First-principles data

| Compound | Space group | System | Method | Result |
|---|---|---|---|---|
| trigonal TaVN2 | P-3m1 | - | PBEsol | density of states within about 0.4 eV of the Fermi energy 0.431 states/eV per atom |
| Cu2CdSnSe4 | Aem2 | - | LDA | density of states within about 0.4 eV of the Fermi energy 0.320 states/eV per atom |
| trigonal Fe7SnAl4 | P-3m1 | - | r2SCAN | density of states within about 0.4 eV of the Fermi energy 0.628 states/eV per atom; spin polarization near the Fermi level -53.40 %; largest single-site spin moment (m_max) 2.698 μB |
| monoclinic CePd2Al3In5 | Cm | -1.5% (100) biaxial strain | PBEsol | density of states within about 0.4 eV of the Fermi energy 0.874 states/eV per atom; spin polarization near the Fermi level 50.63 %; largest single-site spin moment (m_max) 0.826 μB; E_strained − E_unstrained 3.575 meV atom⁻¹; avg. in-plane stress (+ = tension) -1.960 GPa |
| hexagonal Sc6MnTeSe | P-62m | - | PBEsol | density of states within about 0.4 eV of the Fermi energy 0.917 states/eV per atom; spin polarization near the Fermi level 3.30 %; largest single-site spin moment (m_max) 0.483 μB |
| trigonal GeIn4STe6 | P-3m1 | ε_biax = -3% in the (0001) plane, all other strains zero | MS0 | density of states within about 0.4 eV of the Fermi energy 0.307 states/eV per atom |
| orthorhombic CaCu5AlGa | Cmcm | - | PBEsol | density of states within about 0.4 eV of the Fermi energy 0.311 states/eV per atom |
| orthorhombic Ca8Pd5AuZn2 | Fmm2 | Fmm2 ordering, 33% unlike pairs | r2SCAN | density of states within about 0.4 eV of the Fermi energy 0.418 states/eV per atom |
| trigonal V3NbHf2N6 | P3m1 | - | PBEsol | density of states within about 0.4 eV of the Fermi energy 0.628 states/eV per atom |
| rhombohedral B3Al5As3Bi5 | R3m | same cell size and shape as B3Al5As3Sb5 | r2SCAN | density of states within about 0.4 eV of the Fermi energy 0.104 states/eV per atom |
| trigonal GaB5P6 | P3m1 | -3% (10-10) biaxial strain | r2SCAN | density of states within about 0.4 eV of the Fermi energy 0.066 states/eV per atom; E_strained − E_unstrained 29.72 meV atom⁻¹; avg. in-plane stress (+ = tension) -13.07 GPa |
| rhombohedral Sr3Cr2N8 | R-3m | same cell size and shape as Sr3Cr2O8 | HLE17 | density of states within about 0.4 eV of the Fermi energy 0.184 states/eV per atom; spin polarization near the Fermi level -100 %; largest single-site spin moment (m_max) 1.194 μB |
| cubic Sc2IrCo | Fm-3m | - | PBEsol | density of states within about 0.4 eV of the Fermi energy 0.408 states/eV per atom; spin polarization near the Fermi level 14.65 %; largest single-site spin moment (m_max) 0.460 μB; relative energy vs. the P4/mmm ordering with 67% heteroatomic pairs -15.97 meV atom⁻¹ |
| Be12Ti | I4/mmm | - | WC | density of states within about 0.4 eV of the Fermi energy 0.214 states/eV per atom |
| rhombohedral Ti2Ta2Ru2Co3Ni3 | R3m | - | PBEsol | density of states within about 0.4 eV of the Fermi energy 1.322 states/eV per atom |
| monoclinic In6AlAs2Bi5 | Cm | - | LDA | density of states within about 0.4 eV of the Fermi energy 0.106 states/eV per atom |